DFT results

When the (001) surface of Mo4GaS8 (F-43m) (14.5 Å film) is calculated with HSE03, the largest atomic spin magnetic moment is 0.190 Bohr magnetons.
When tetragonal ScTh (P4/mmm, No. 123) is calculated with PET-MAD-S 1.6 (machine-learned potential) (remark: doubtful: the cell and its end members may not have kept one structure), the mixing enthalpy (reference states: Th and Sc, both in space group Fm-3m) is -45.52 meV per atom.
When the (100) surface plane of orthorhombic NiPtGeSi (Pmn2<sub>1</sub>, No. 31) (5.3-Å-thick slab) is calculated with DFT-PBE, the surface energy σ is 1.30 J m⁻².
When the (10-10) surface plane of L1₁-ordered CuPt (6.2-Å-thick slab) is calculated with DFT-PBEsol, the mean NN distance is 2.558 angstrom, the distance between the top and bottom atomic planes of the slab is 5.212 angstrom and the separation of the closest pair of atoms is 2.512 angstrom.
When neutral antisite tellurium on the selenium sublattice (Te<sub>Se</sub>) (site 1 of 3) in triclinic Sb<sub>4</sub>SSe<sub>3</sub>Te<sub>2</sub> (P1, No. 1) (30-atom cell, chemical potentials of the pure elements) is calculated with PET-OMAD-S+D3(BJ) (machine-learned potential), the formation energy is 0.27 eV.
When the (001) surface plane of monoclinic CoIr (C2/m, No. 12) (12.9-Å-thick slab) is calculated with RPBE (remark: doubtful: it includes the strain energy of another functional's geometry), the surface energy σ is 2.91 J m⁻².
We ran mBJ on a lithium atom occupying a zinc lattice site (Li<sub>Zn</sub>) in trigonal ZnBeO<sub>2</sub> (P3m1, No. 156) (1-in-9 replacement) and found that its calculated widest DOS gap near the Fermi level E<sub>F</sub> is 3.883 eV and its calculated gap between the highest occupied and lowest unoccupied levels is 0.000 eV.
We ran DFT-PBEsol on a neutral sulfur vacancy (V<sub>S</sub>) (site 1 of 2) in 4H-ZnS (P6<sub>3</sub>mc, No. 186) (cell size N<sub>atoms</sub> = 32) and found that its average displacement of first-nearest-neighbor atoms away from the defect site is -0.220 angstrom and its greatest distance moved by any host atom is 0.552 angstrom.
When cubic AgCd<sub>7</sub> (Fm-3m, No. 225) is calculated with PET-OMat-S (machine-learned potential), the cell volume per atom is 21.8 Å³ per atom.
When the (101) surface plane of tetragonal PtS (P4<sub>2</sub>/mmc, No. 131) (12.1-Å-thick slab) is calculated with DFT-r2SCAN, the surface energy σ is 0.91 J m⁻².
We ran DFT-r2SCAN on rhombohedral Hg<sub>2</sub>Cd<sub>3</sub>S<sub>3</sub>Se<sub>2</sub> (R3m, No. 160) and found that its unit cell dimension a is 4.242 angstrom and its unit-cell edge length c is 51.97 angstrom.
We ran DFT-PBEsol on a neutral molybdenum vacancy (V<sub>Mo</sub>) (site 1 of 2) in hexagonal MoN (P6<sub>3</sub>/mmc, No. 194) (supercell size: 32 atoms, chemical potential limit: Mo-rich) and found that its formation energy is 1.51 eV.